First-principles data

We ran MACE-MPA-0 (machine-learned potential) on Ba₃SrO₂I₄ (Cm) (-1.2% uniaxial strain along [010]) and found that its E(ε) − E(0) is 0.647 meV per atom and its stress along the uniaxial loading direction (positive for tension) is -0.474 GPa.
We ran DFT (r2SCAN) on orthorhombic perovskite SrZrO₃ (Pnma) (-3% uniaxial strain along [010]) and found that its E(ε) − E(0) is 10.35 meV per atom and its stress along the uniaxial loading direction (positive for tension) is -7.927 GPa.